Within PBEsol, Na₂ScSbS₄ (P2/m, monoclinic) is found to have a static εr of 26.5.
Within PBEsol, RbKCaSnO₄ (P2/m, monoclinic) ((001) biaxial strain, ε∥ = +3%, ε⊥ = 0) is found to have a static εr of 14.7.
In the lab, Mg2SiO4 (forsterite, Pnma) shows a static permittivity of 6.5. Within r2SCAN, Mg₂SiO₄ (Fd3̄m, cubic) is found to have a static εr of 7.5.
Within PBEsol, MgBiSe₂Br (C2/m, monoclinic) is found to have a static εr of 23.6.
Within r2SCAN, Sr₂ScNbO₆ (Fm3̄m, cubic) (same cell size and shape as Sr₂AlNbO₆) (remark: doubtful: two programs disagree under PBEsol) is found to have a static εr of 52.5.
Within PBEsol, CsKMg₂Sb₂ (P4mm, tetragonal) (remark: doubtful) is found to have a static εr of 12.8.
Within PBEsol, ScZnGaO₄ (Imma, orthorhombic) is found to have a static εr of 14.3.
Within r²SCAN+D3(BJ), CsLi₂AsBr₆ (R3̄, rhombohedral) is found to have a static εr of 10.4.